the surface reaction Mo(C2H4)Br3_ads → MoBr3_ads + C2H4_ads over Mo(110) was studied in rev-vdW-DF2 (remark: a lower path, on which other bonds change too, may exist; a reactant or product has no intact minimum; further bonds break past the saddle), where its d(Mo–C) at the transition state for the bond being cleaved equals 2.75 angstrom, its magnitude of the imaginary vibrational wavenumber at the saddle point, slab kept rigid equals 71 cm^-1, its net Bader charge of the adsorbate at the transition state equals -1.85 e and its ZPVE correction to the forward barrier height equals -0.01 eV.